Calculated properties

When lithium sodalite (Al₃Li₄Si₃O₁₂Cl) is calculated with r2SCAN+rVV10 (remark: without LO-TO splitting), the top zone-centre optical mode is 1041 1/cm.

When SnZrK₂Te₅ (space group P-1, #2) is calculated with r2SCAN+rVV10, the magnetization M is 0.0 μ_B/atom.

When Ba5CaC12O12N12 (space group R-3) is calculated with hybrid DFT (HSE06), the calculated VBM–CBM gap is 6.0 eV.

When NiSm₂BaO₅ (space group Immm, #71) is calculated with r2SCAN+U (remark: 4f moments left out), the max. atomic moment is 1.61 Bohr magnetons, the spontaneous magnetization is 0.00 T and the ferromagnetic stabilization energy relative to the lowest competing magnetic order is -54 meV per magnetic atom.